Calculated properties

formula; space group; functional; shear modulus G [GPa]; modulus of elasticity in tension [GPa]; experimental value
PdIn; Pm-3m; DFT-r2SCAN; 35; 97; -
Mg2TaAlB8; P6/mmm; DFT-r2SCAN; 159; 375; -
AlSi2ON3; P21/m; DFT-r2SCAN; 96; 251; AlSi2ON3 (β, P63/m): Young's modulus = 230 GPa (ceramic)
DyFe4Te4; Cmmm; DFT-r2SCAN; 19; 51; -
HgAl2SiAs4; I-4; r2SCAN+rVV10; 39; 100; -
Ca3N; R-3c; DFT-r2SCAN; 13; 33; -
Mg6Ni5O12; P31; r2SCAN+U; 104; 259; -
AgZnAl4; P63/mmc; DFT-r2SCAN; 35; 94; -